DFT results

Crystal  Symmetry  System  Theory  Remark  Result
PbAgTeF  P4/nmm  -  PBEsol  -  elastic stiffness coefficient c33 65.28 GPa; elastic stiffness coefficient c44 26.48 GPa; Poisson's ratio ν_H in the Hill approximation 0.336; longitudinal sound velocity v_l (polycrystalline) 3.176 km/s; polycrystalline shear wave velocity 1.577 km/s; Debye temperature from elastic constants 188.8 K
Ca2AsH  P4/nmm  at the lattice parameters of Ca2SbH  HSE06  -  elastic stiffness coefficient c33 70.96 GPa; elastic stiffness coefficient c44 19.36 GPa; Poisson's ratio ν_H in the Hill approximation 0.237
Sr4CuAuBi2 intermetallic  P4/mmm  -  r2SCAN  -  elastic stiffness coefficient c33 77.58 GPa; elastic stiffness coefficient c44 16.71 GPa; Poisson's ratio ν_H in the Hill approximation 0.255; longitudinal sound velocity v_l (polycrystalline) 3.111 km/s; polycrystalline shear wave velocity 1.785 km/s; Debye temperature from elastic constants 187.0 K
cobalt vanadium silicide (Co2VSi2)  I4/mmm  -  r2SCAN  doubtful: a missing or small moment may come from starting with too little spin, or none  elastic stiffness coefficient c33 382.5 GPa; elastic stiffness coefficient c44 65.33 GPa
Ru2CoAl4 intermetallic  P4/mmm  -  PBEsol  -  elastic stiffness coefficient c33 293.6 GPa; elastic stiffness coefficient c44 79.05 GPa; Poisson's ratio ν_H in the Hill approximation 0.285; longitudinal sound velocity v_l (polycrystalline) 6.736 km/s; polycrystalline shear wave velocity 3.693 km/s; Debye temperature from elastic constants 508.8 K
Ca2Ni3CuSnSi  P3m1  -  PBEsol  -  elastic stiffness coefficient c33 91.78 GPa; elastic stiffness coefficient c44 20.80 GPa; Poisson's ratio ν_H in the Hill approximation 0.277; longitudinal sound velocity v_l (polycrystalline) 4.758 km/s; polycrystalline shear wave velocity 2.643 km/s; Debye temperature from elastic constants 333.4 K
Sc2Hf3Fe intermetallic  P63/mmc  -  r2SCAN  -  elastic stiffness coefficient c33 142.6 GPa; elastic stiffness coefficient c44 0.47 GPa; Poisson's ratio ν_H in the Hill approximation 0.424
hafnium tungsten nitride (HfWN)  P4/nmm  -  BEEF-vdW  -  elastic stiffness coefficient c33 461.9 GPa; elastic stiffness coefficient c44 133.1 GPa; Poisson's ratio ν_H in the Hill approximation 0.266; longitudinal sound velocity v_l (polycrystalline) 5.481 km/s; polycrystalline shear wave velocity 3.095 km/s; Debye temperature from elastic constants 431.6 K
Ta5WCr4 intermetallic  P4/mmm  -  PBEsol  -  elastic stiffness coefficient c33 385.1 GPa; elastic stiffness coefficient c44 45.36 GPa; Poisson's ratio ν_H in the Hill approximation 0.374; longitudinal sound velocity v_l (polycrystalline) 4.752 km/s; polycrystalline shear wave velocity 2.131 km/s; Debye temperature from elastic constants 291.2 K
tungsten nitride (W2N)  P-31m  at the lattice parameters of Cr2N  r2SCAN  -  elastic stiffness coefficient c33 1181 GPa; elastic stiffness coefficient c44 423.9 GPa; Poisson's ratio ν_H in the Hill approximation 0.369; longitudinal sound velocity v_l (polycrystalline) 7.786 km/s; polycrystalline shear wave velocity 3.551 km/s; Debye temperature from elastic constants 563.3 K
sodium zinc fluoride (NaZnF3)  R3c  -  PBEsol  -  elastic stiffness coefficient c33 94.21 GPa; elastic stiffness coefficient c44 32.76 GPa; Poisson's ratio ν_H in the Hill approximation 0.333; longitudinal sound velocity v_l (polycrystalline) 5.436 km/s; polycrystalline shear wave velocity 2.719 km/s; Debye temperature from elastic constants 396.1 K
BaPbTe2  P4/mmm  -  r2SCAN  -  elastic stiffness coefficient c33 83.40 GPa; elastic stiffness coefficient c44 9.85 GPa; Poisson's ratio ν_H in the Hill approximation 0.274; longitudinal sound velocity v_l (polycrystalline) 3.083 km/s; polycrystalline shear wave velocity 1.719 km/s; Debye temperature from elastic constants 167.0 K